Calculated properties

r2SCAN with semicore states run on a-InGaZnO (In:Ga:Zn = 1:1:2), O atom (bonded to 1 Ga and 2 Zn at 1.83 to 1.95 Å), defect-free, melt-quenched sample 4 (remark: such values missed their lab check; a learned potential made the glass) finished: quadrupole coupling C_Q of ¹⁷O = 4.98 MHz
DFT (r2SCAN) run on amorphous InGaZnO4 of low density (4.75 g/cm³), O atom (bonded to 2 In and 1 Zn; 3.50 Å from the defect) at an O vacancy (charge +2; the missing O was bonded to 1 In, 1 Ga and 1 Zn; nearest metals Zn at 1.7 Å, In at 2.3 Å, Ga at 2.3 Å, Ga at 3.3 Å and Zn at 3.5 Å) (remark: such values missed their lab check; a learned potential made the glass) finished: quadrupole coupling C_Q of ¹⁷O = -5.46 MHz, field-gradient asymmetry η = 0.88
LAK on r2SCAN geometries run on amorphous oxide of In and Ga in the atomic ratio 1:1, O atom (bonded to 3 Ga; 3.94 Å from the defect) at interstitial H (charge -1; as H on metal; nearest metals In at 1.8 Å, Ga at 2.1 Å, In at 2.3 Å, Ga at 3.3 Å and In at 3.4 Å) (remark: such values missed their lab check; a learned potential made the glass; usually not the lowest form at this charge) finished: quadrupole coupling C_Q of ¹⁷O = 5.41 MHz
HSE06 on r2SCAN geometries run on amorphous In-Ga-Zn oxide (In:Ga:Zn = 4:2:3), O atom (bonded to 1 In and 3 Zn; 2.77 Å from the defect) at an O vacancy (charge +2; the missing O was bonded to 2 In, 1 Ga and 1 Zn; nearest metals Ga at 2.0 Å, In at 2.1 Å, In at 2.5 Å, Zn at 2.6 Å and Zn at 3.2 Å) (remark: such values missed their lab check; a learned potential made the glass) finished: quadrupole coupling C_Q of ¹⁷O = -2.90 MHz
HSE06 on r2SCAN geometries run on a-InGaZnO (In:Ga:Zn = 2:1:2), O atom (bonded to 1 In, 1 Ga and 2 Zn; 2.48 Å from the defect) at an O vacancy holding one H (charge +1; as H on metal; the missing O was bonded to 2 In and 2 Zn; nearest metals Zn at 1.8 Å, Zn at 1.9 Å, In at 2.2 Å, In at 2.6 Å and Ga at 3.4 Å) (remark: such values missed their lab check; a learned potential made the glass; the sign means little, as η is near 1) finished: quadrupole coupling C_Q of ¹⁷O = -2.24 MHz
LAK on r2SCAN geometries run on a-InGaZnO (In:Ga:Zn = 5:1:3), O atom (bonded to 2 In and 1 Zn; 3.20 Å from the defect) at an O vacancy (charge +2; the missing O was bonded to 4 In; nearest metals In at 2.2 Å, In at 2.4 Å, In at 2.4 Å, In at 2.4 Å and Zn at 3.6 Å) (remark: such values missed their lab check; a learned potential made the glass) finished: quadrupole coupling C_Q of ¹⁷O = 3.84 MHz
LAK on r2SCAN geometries run on amorphous oxide of In and Ga in the atomic ratio 1:2, O atom (bonded to 3 Ga at 1.85 to 1.94 Å), defect-free, melt-quenched sample 1 (remark: such values missed their lab check; a learned potential made the glass) finished: quadrupole coupling C_Q of ¹⁷O = 6.11 MHz
r2SCAN with semicore states run on amorphous Ga-Zn oxide (Ga:Zn = 1:2), O atom (bonded to 1 Ga and 3 Zn at 1.85 to 2.26 Å), defect-free, quenched sample 2 (remark: such values missed their lab check; a learned potential made the glass) finished: quadrupole coupling C_Q of ¹⁷O = 2.24 MHz
LAK on r2SCAN geometries run on a-InGaZnO (In:Ga:Zn = 1:3:2), O atom (bonded to 2 In and 2 Ga; 3.92 Å from the defect) at an O vacancy (charge 0; the missing O was bonded to 1 In, 1 Ga and 1 Zn; nearest metals Zn at 1.5 Å, Ga at 1.6 Å, In at 2.5 Å, Ga at 3.1 Å and Ga at 3.1 Å) (remark: such values missed their lab check; a learned potential made the glass; the sign means little, as η is near 1) finished: quadrupole coupling C_Q of ¹⁷O = 3.23 MHz
HSE06 on r2SCAN geometries run on amorphous oxide of In and Zn in the atomic ratio 1:1, O atom (bonded to 3 In and 1 Zn; 2.82 Å from the defect) at an O vacancy (charge +2; the missing O was bonded to 2 In and 1 Zn; nearest metals In at 2.1 Å, Zn at 2.2 Å, In at 2.3 Å, Zn at 2.9 Å and In at 2.9 Å) (remark: such values missed their lab check; a learned potential made the glass) finished: quadrupole coupling C_Q of ¹⁷O = -2.40 MHz
DFT (r2SCAN) run on amorphous oxide of In and Ga in the atomic ratio 2:1, O atom (bonded to 3 In and 1 Ga; 2.89 Å from the defect) at an O vacancy holding one H (charge +1; as H on metal; the missing O was bonded to 1 In and 2 Ga; nearest metals Ga at 2.1 Å, Ga at 2.5 Å, In at 3.1 Å, Ga at 3.2 Å and Ga at 3.6 Å) (remark: such values missed their lab check; a learned potential made the glass) finished: quadrupole coupling C_Q of ¹⁷O = 3.39 MHz, field-gradient asymmetry η = 0.82
DFT (r2SCAN) run on a-InGaZnO (In:Ga:Zn = 4:1:1), O atom (bonded to 2 In and 1 Ga; 2.82 Å from the defect) at an O vacancy holding one H (charge +1; as H on metal; the missing O was bonded to 4 In; nearest metals In at 2.0 Å, In at 2.3 Å, In at 2.6 Å, In at 2.6 Å and In at 3.5 Å) (remark: such values missed their lab check; a learned potential made the glass) finished: quadrupole coupling C_Q of ¹⁷O = 4.64 MHz, field-gradient asymmetry η = 0.70